Simulation summary

Crystal & Symmetry & Case & Theory & Calculated lowest direct bandgap [eV] \\
\hline
Cd2SSe & P3m1 & on the lattice of Hg2SSe & HSE06 & 1.706 \\
InAl2ScO6 & R3 & - & r2SCAN0 & 6.247 \\
CdMgSe2 & P3m1 & - & PBEsol+D3 & 1.398 \\
RbCsF2 & R-3m & - & r2SCAN+D3(BJ) & 6.540 \\
GaAl3Sb2As2 & Cmm2 & +3.6% biaxial strain in the (001) plane, other dimensions held & LDA & 0.352 \\
Cd2MgSTe2 & Imm2 & +3% biaxial strain in the (100) plane & HSE06@PBE & 1.204 \\
PbGeSTe & R3m & - & PBEsol & 0.414 \\
SbGaS2Te & Imm2 & - & r2SCAN0 & 1.070 \\